Simulation summary

With r²SCAN, we obtain for the (100) surface of CeIrGe3 (I4mm) (4.4 Å film) a work function φ of 4.5 eV.

Calculations on the (10-10) surface of Hf6Si2P (P-62m) (6.2 Å film) with GGA-PBEsol yield a work function φ of 4.0 eV.

With r2SCAN+SOC, we obtain for the AgBaMg₂Zn(100) surface (I4mm, No. 107) (4.6 Å slab) a work function φ of 2.8 eV.

With r²SCAN, we obtain for the AlMg₃Sr₄(110) surface (P4/mmm, No. 123) (14.3 Å slab) a work function φ of 2.8 eV.

With DFT-LDA, we obtain for the Ca₄S₃(10-11) surface (R-3m, No. 166) (6.8 Å slab) a work function φ of 3.6 eV.

With N12, we obtain for the (11-20) surface of Hf2AlC MAX phase (P63/mmc) (8.1 Å film) a work function φ of 2.9 eV.

With HSE, we obtain for a thin film exposing the (001) face of Au₃La₃Y₂ (film thickness ~11 Å, plane indexed on the ordered lattice, Sc replacing the outermost Y atoms) a work function φ of 3.0 eV.

Calculations on the Al₃MnNi₂(110) surface (P4/mmm, No. 123) (4.0 Å slab) with PBEsol+SOC yield a work function φ of 4.7 eV.